{"compound": "CH3C(N)NC(CH)O* → CH3C(N)N* + CHCO* on Cu(111)", "method": "harmonic transition-state theory on optB88-vdW//rev-vdW-DF2", "remark": "the same calculation in rev-vdW-DF2 missed its lab check on barriers", "log10 of the forward rate constant in s⁻¹ (200 °C)": 3.8, "log10 of the forward rate constant in s⁻¹ (300 °C)": 5.5, "log10 of the forward rate constant in s⁻¹ (400 °C)": 6.8, "log10 of the backward rate constant in s⁻¹ (300 °C, per site at unit coverages)": 9.7}
{"compound": "amorphous InGaZnO4 of low density (5.53 g/cm³)", "system": "O atom (bonded to 1 In, 1 Ga and 1 Zn at 1.82 to 2.09 Å), defect-free, quenched sample 3", "method": "r²SCAN", "remark": "such values missed their lab check; a learned potential made the glass", "quadrupole coupling C_Q of ¹⁷O [MHz]": 4.78, "field-gradient asymmetry η": 0.72}
{"compound": "amorphous In-Ga-Zn-O (In:Ga:Zn = 1:1:2)", "system": "Zn atom (bonded to 4 O; 3.22 Å from the defect) at an O vacancy holding one H (charge +1; as H on metal; the missing O was bonded to 2 In and 2 Zn; nearest metals In at 1.9 Å, Zn at 2.5 Å, In at 2.6 Å, Zn at 3.0 Å and Zn at 3.4 Å)", "method": "r²SCAN", "remark": "not checked against measurements; a learned potential made the glass; without the cell's charged background, about 0.2 eV higher per unit of positive charge; with the core hole its sign may differ", "initial-state Zn 1s binding-energy shift (relative to its element's mean in the defect-free film) [eV]": -0.26, "initial-state Zn 1s binding-energy shift (relative to the same atom without the defect) [eV]": -0.19}
{"compound": "a free-standing (100) film of 6 cation layers cut from monoclinic (P21/c) HfO2", "system": "with 1 × (3 O replaced by 2 N) on each face per 27 Å² cell", "method": "r²SCAN+rVV10", "remark": "not checked against measurements; the k-mesh can miss a band edge", "electron affinity (from the bulk band edge, face with the higher vacuum level) [eV]": 1.53, "electron affinity (from the bulk band edge, face with the lower vacuum level) [eV]": 1.42}